Calculated properties

* Si0.79Ba0.21O0.488N0.868 glass: r2SCAN with HSE06's shift (remark: a learned potential made the glass) calculated E_Tauc 4.37 eV, refractive index at 633 nm 1.871
* amorphous Zn46Ga30In24 oxide: r2SCAN+rVV10 (remark: a learned potential made the glass) mass density 5.842 g/cc, modulus of elasticity in tension 105 GPa, ⟨CN_cation⟩ 4.62, mean bond length ⟨d⟩ 2.007 Å, E_form -1.76 eV atom⁻¹